First-principles data

According to revPBE, a sheet of MoReTe4 has a DOS near E_F (about ±0.2 eV) of 0.366 states/eV per atom. According to PBEsol+D3(BJ), Mg3CdZn4O8 in Pm (remark: doubtful: it includes the strain energy of another functional's geometry) has a ΔH_f of -1.83 eV/atom.